First-principles data

Crystal	Symmetry	Case	Theory	Ionization energy [eV]	observed
CdCl2 (cadmium(II) chloride)	-	free-standing 2D crystal	HSE06@PBE	8.89	-
ordered PbS0.5Se0.5(100) surface	Pmn2_1	8.6 Å slab	rSCAN	4.71	-
In2S3 (indium sulphide)	R-3m	free-standing 2D crystal, 1-layer	hybrid DFT (HSE06)	7.49	-
CuPt-ordered GaAlAs2	R3m	(11-20) surface, 10.1 Å film	revPBE+D3(BJ)	5.07	-
monoclinic InGaO3(001) surface	-	17.7 Å slab	DFT-PBEsol	6.52	-
TlAlPAs	Pm	(010) surface, 14.6 Å film	DFT-PBE	5.08	-
wurtzite indium(III) antimonide(10-10) surface	-	15.9 Å slab	hybrid DFT (HSE06)	4.86	InSb (F-43m): ionisation energy 4.8 eV (photoemission threshold)
Al3As2Sb	P3m1	(11-20) surface, 10.3 Å film	DFT-PBE	5.03	-
Si5C(100) surface	I-4m2	film thickness: 3.6 Å, termination: H	DFT-PBEsol	4.30	-
Hg2Zn3S4Se	R3m	(11-20) surface, 7.9 Å film	DFT (r2SCAN)	6.06	-
Sn3C2Ge	P3m1	(11-20) surface, 3.8 Å film	DFT-PBE	4.87	-
ordered In0.5Ga0.5Se	C2/m	free-standing 2D crystal, 3 layers thick	PBE+D3(BJ)	5.28	-